Pd2Si in No. 189, migration of the beryllium interstitial
functional: RPBE on r2SCAN geometries
remark: not checked against measurements
migration barrier (in all three dimensions): 1.54 eV
solution energy at the highest saddle (against bulk Be): 1.38 eV

unpassivated Si(111) surface in the 2×2 adatom–rest-atom structure, surface Si atom (bonded to 4 Si; 1.0 Å below the adsorbate-free surface's top heavy atom) beside reacted AlMe2Cl (split into CH3AlCl (on Si) and CH3 (on Si)), coverage 0.65 × 10¹⁴ cm⁻²
functional: HSE06 ΔSCF on r2SCAN+rVV10 geometries
remark: its lab check passed, but had no case like this; the real surface's full reconstruction is left out; other products may be lower
core-level Si 2p3/2 binding energy (from the vacuum level of the adsorbate-free surface, calibrated to one measured line): 104.55 eV
core-level Si 2p3/2 binding-energy shift (relative to the substrate's own line): 0.45 eV